3C-silicon carbide, W_Si center, μ_tot(q = +2) = 0 μB, μ_tot(q = +1) = 1 μB; r2SCAN + one-dimensional multiphonon theory with HSE06 coupling (remark: other routes probably dominate; such values missed their lab check badly, and real capture can be far faster); direct MPE hole capture cross section at 300 K (initial charge +1) 4.1e-23 cm²